First-principles data

At the HSE06 level, the (100) ordered Hg$_{0.4}$Zn$_{0.6}$S surface [Imm2] (7.8-Å-thick slab) shows a calculated band gap of 2.5 eV.

At the HSE06 level, BaPdSiGe2 [I4mm] shows a calculated band gap of 0.0 eV.

At the PBEsol level, the (100) Ti$_3$CN$_2$ surface [P4/nmm] (9.0-Å-thick slab) shows a calculated band gap of 0.0 eV.

At the vdW-DF2 level, the (110) RhPd$_8$ surface [I4/mmm] (11.6-Å-thick slab) shows a calculated band gap of 0.0 eV.

At the WC level, ordered PbS$_{0.75}$Se$_{0.25}$ [Pmmn] shows a calculated band gap of 0.4 eV.

At the WC level, AuCu$_5$ [Cmmm] shows a calculated band gap of 0.0 eV.

According to HISS, the (100) surface of YAgS2 [P2/m] (19.4 Å film) has a calculated band gap of 3.5 eV.

According to HSE12s, the (100) Sr$_2$ZnNAs surface [P2$_1$/m] (13.0-Å-thick slab) has a calculated band gap of 1.0 eV.